CmHO in F-43m, cubic
functional: HSE06
theoretical band gap E_g: 3.62 eV

ScPdGe in P-6m2
functional: r2SCAN
imaginary part of the dielectric constant due to interband transitions at 0.5 eV: 15
imaginary part of the dielectric constant due to interband transitions at 0.75 eV: 6.2
imaginary part of the dielectric constant due to interband transitions at 1 eV: 20
imaginary part of the dielectric constant due to interband transitions at 1.25 eV: 20
imaginary part of the dielectric constant due to interband transitions at 1.5 eV: 19
imaginary part of the dielectric constant due to interband transitions at 2 eV: 24

SnInIrCa in Amm2, orthorhombic
functional: r2SCAN
absorption cross section per particle volume (C_abs/V) for a small sphere immersed in water, 400 to 700 nm: 18 μm²/μm³
absorption cross section per particle volume (C_abs/V) for a small sphere immersed in water, 700 to 1350 nm: 6.8 μm²/μm³

CeAgMnF6 in P-31c
functional: r²SCAN+U
heat of formation: -3.10 eV atom⁻¹

Y3As2Se in Immm, orthorhombic
functional: r2SCAN
average Bader volume of Y: 15.7 Å3
average Bader volume of As: 33.6 Å3
average Bader volume of Se: 32.1 Å3

C15H17N3OS in P-1, triclinic
functional: r²SCAN+rVV10
number of 2p electrons per carbon atom in filled states: 2.8
centre of gravity of the occupied C 2p states with respect to the top of the valence band: -5.79 eV
number of 1s electrons per hydrogen atom in filled states: 0.7
centre of gravity of the occupied H 1s states with respect to the top of the valence band: -6.12 eV
number of 2p electrons per oxygen atom in filled states: 4.2
centre of gravity of the occupied O 2p states with respect to the top of the valence band: -5.43 eV

SnAgTi in P6_3/mmc, hexagonal
functional: r2SCAN
orbital-resolved DOS at E_F for Ti 3d (eV⁻¹ per Ti atom): 1.07
orbital-resolved DOS at E_F for Ag 4d (eV⁻¹ per Ag atom): 0.051
orbital-resolved DOS at E_F for Sn 5s (eV⁻¹ per Sn atom): 0.009
orbital-resolved DOS at E_F for Sn 5p (eV⁻¹ per Sn atom): 0.13

TaFeMg2O6 in R3, rhombohedral
functional: r²SCAN+U
heat of formation: -2.79 eV atom⁻¹

SrB4S7 in Pmn2_1, orthorhombic
functional: r2SCAN
bulk elastic modulus: 71 GPa

Al2AuMg in Cmcm, orthorhombic
functional: r2SCAN
orbital-resolved DOS at E_F for Au 5d (eV⁻¹ per Au atom): 0.066
orbital-resolved DOS at E_F for Al 3p (eV⁻¹ per Al atom): 0.35

CuYLa2S5 in Pnma, orthorhombic
functional: r2SCAN
average Bader charge of La: 1.92 e
average Bader charge of Y: 2.02 e
average Bader charge of Cu: 0.48 e
average Bader charge of S: -1.27 e

Ca3Pd2Ga9 in Immm
functional: r2SCAN
bulk elastic modulus: 77 GPa

Co2V2Y in I4/mmm, tetragonal
functional: r2SCAN
average Bader charge of Y: 1.63 e
average Bader charge of V: 0.69 e
average Bader charge of Co: -1.51 e

Ir3MgSc4 in R-3m, rhombohedral
functional: r2SCAN
colour parameter L*: 77
CIE a*: 2
b* value: 18
C* (CIELAB color): 18

CdKGeP2 in P-1, triclinic
functional: r²SCAN+rVV10 shifted to the HSE06 gap
theoretical excess of the optical onset over the energy gap: 0.40 eV
direct-transition absorption onset at α = 10 × 10⁴ cm⁻¹: 2.46 eV
α at 589 nm (direct transitions only): 1.0 per μm
theoretical maximum power conversion efficiency of a 0.5 μm thick solar cell from direct absorption: 18.2 %

Al3CuMn2 in Cmmm, orthorhombic
functional: r2SCAN
orbital-resolved DOS at E_F for Mn 3d (eV⁻¹ per Mn atom): 0.49
orbital-resolved DOS at E_F for Cu 3d (eV⁻¹ per Cu atom): 0.076
orbital-resolved DOS at E_F for Al 3p (eV⁻¹ per Al atom): 0.17

C5H4INO in Pna2_1, orthorhombic
functional: r²SCAN+rVV10
E_hull: 312 meV/atom
cohesive energy per atom: 4.86 eV atom⁻¹
mass density: 2.39 g/cm^3
formation energy E_f calculated with spin–orbit coupling (SOC): -0.109 eV atom⁻¹

InAuY in P-62m, hexagonal
functional: r2SCAN
average Bader charge of Y: 1.74 e
average Bader charge of Au: -1.70 e
average Bader charge of In: -0.04 e

Sn2AgSr in Cmcm, orthorhombic
functional: r2SCAN
DOS(E_F): 0.31 per eV per atom

La2NiGa8 in P4/mmm
functional: r2SCAN
mean atomic volume: 19.9 A^3/atom

LaAu6 in C2/c
functional: r2SCAN
DOS(E_F): 0.35 per eV per atom

Sr2Ca6Au in Fm-3m
functional: r2SCAN
heat of formation: -0.20 eV atom⁻¹

PtFe4V in F-43m, cubic
functional: r2SCAN
mean atomic volume: 12.8 A^3/atom

TiNiRuRh in Pmmm
functional: r2SCAN
average imaginary part of the interband relative permittivity (800–2500 nm): 47

RhBaKF6 in F-43m, cubic
functional: r2SCAN
mean atomic volume: 15.0 A^3/atom

RhCo5O8 in R-3m, rhombohedral
functional: r²SCAN+U
magnetic moment: 0.00 Bohr magnetons per atom

AsSe in Pmma, orthorhombic
functional: r²SCAN+rVV10
imaginary part of the dielectric constant due to interband transitions at 0.5 eV: 0.04
imaginary part of the dielectric constant due to interband transitions at 0.75 eV: 0.10
imaginary part of the dielectric constant due to interband transitions at 1 eV: 0.42
imaginary part of the dielectric constant due to interband transitions at 1.25 eV: 0.48
imaginary part of the dielectric constant due to interband transitions at 1.5 eV: 0.78
imaginary part of the dielectric constant due to interband transitions at 2 eV: 3.2

Au6CuSb in P4/mmm, tetragonal
functional: r2SCAN
mean atomic volume: 17.9 A^3/atom

PbAg2Cs3Br9 in P-3m1, trigonal
functional: r²SCAN+rVV10
absorption cross section per particle volume (C_abs/V) for a small sphere immersed in water, 400 to 700 nm: 7.0 μm²/μm³
absorption cross section per particle volume (C_abs/V) for a small sphere immersed in water, 700 to 1350 nm: 24 μm²/μm³

NiMgLaSi2 in I-4m2, tetragonal
functional: r2SCAN
distance between nearest silicon atoms: 2.42 Å
Mg–Si nearest-neighbor distance: 2.53 Å
Ni–Si nearest-neighbor distance: 2.53 Å
La–Si nearest-neighbor distance: 3.19 Å

In3ZnBa4 in P4/mmm, tetragonal
functional: r2SCAN
theoretical band gap E_g: 0.00 eV

MnCaRbCl6 in C2, monoclinic
functional: r²SCAN+U+rVV10 shifted to the HSE06 gap
n(0): 1.72
electronic contribution to the dielectric constant: 2.96
index of refraction at 589 nm: 1.73
birefringence in the long-wavelength limit: 0.157
refractive-index anisotropy at 589 nm: 0.279
direct-transition absorption onset at α = 1 × 10⁴ cm⁻¹: 1.99 eV